DFT results

MgCd6O7 (Imm2)
functional: r2SCAN meta-GGA
density: 6.176 g/cm³
mean distance to the nearest neighbour: 2.127 Å
lattice constant a: 3.507 Å
lattice constant b: 24.94 Å
lattice constant c: 4.983 Å
mean distance from Cd to its 4 nearest neighbours: 2.194 Å